PET-OMAD-S (machine-learned potential) predicts that Sc4TiVNi6 (C2/m) (remark: without LO-TO splitting) has a highest Γ-point phonon frequency of 285 1/cm.
PBEsol predicts that Hf5 Mg3 Zr1 (Cm) has a N(E) within ~0.4 eV of E$_F$ of 0.700 states/eV per atom, a Hill-averaged shear modulus G$_H$ of 51.52 GPa, a VRH Young's modulus of 127.2 GPa, a maximum zone-centre phonon frequency ω$_{max}$ of the modelled cell of 243.8 1/cm, an enthalpy of mixing ΔH$_{mix}$ from the R$\bar{3}$m end members MgZr$_2$ and MgHf$_2$ of 0.898 meV atom⁻¹ and a Poisson's ratio from the Hill-averaged bulk and shear moduli of 0.235.
PBEsol predicts that Al4 As1 In1 Sb4 (Cm) (remark: doubtful) has an ε$_∞$ (isotropic average) of 12.66 and a long-wavelength index of refraction (isotropic average) of 3.558.
AM05 predicts that Ag1 Ca1 Ge2 Si1 (I4mm) has a heat of formation of -0.25 eV per atom.